Computed values

- amorphous Ta2O5, reaction Ta-O + NH3 → Ta-NH2 + H-O of one molecule with one Ta-O bond, at one 2.02 Å bond picked as typical, with the attacked Ta bonded to 6 O, and the leaving O to 2 Ta at an angle of 167° to the bond, at the transition state: r²SCAN+rVV10 (remark: a learned potential made the glass; other bonds change too; the attacked bond doesn't fully break; a higher saddle may lie on the way) interatomic distance from the attacked Ta center to the leaving-group O 2.18 angstrom, distance of the molecule's nitrogen atom from the attacked tantalum atom 2.55 angstrom, r(N_mol···H_transferred) 1.80 angstrom, r(leaving O···transferred H) 1.00 angstrom